DFT results

DFT-r2SCAN predicts that Ca<sub>2</sub>PtAu [Amm2, No. 38] has a volume of 23.9 Å³ per atom. r²SCAN+D3(BJ) gives ScAl<sub>5</sub>N<sub>6</sub> [P31m, No. 157] a volume of 10.9 Å³ per atom. MACE-MPA-0 (machine-learned potential) predicts that RuCrO4 [Cmmm] has a volume of 10.7 Å³ per atom. SG4 predicts that CuNi<sub>5</sub>Sb<sub>2</sub> [I4/mmm, No. 139] has a volume of 12.7 Å³ per atom.